Simulation summary

## Mn3CrS6(0001) surface [R-3], half a plane of Cr termination above 3 S
r2SCAN results
surface energy: 0.61 J/m²